First-principles data

1. unsupported (111) nanosheet comprising 4 cationic layers of orthorhombic Pca21-ZrO2, polar axis c, 1×2 cell, with 1 × (O²⁻ added on the positive face and O²⁻ taken off on the negative face) per 92 Å² cell: r2SCAN+rVV10 (remark: not checked against measurements) surface stress fxx (x along the 7.17 Å cell edge, tensile > 0) 3.89 N/m, tension-positive surface stress at right angles to the cell's 7.17 Å side 2.53 N/m, magnitude of the surface shear stress along the 7.17 Å cell edge 0.05 N/m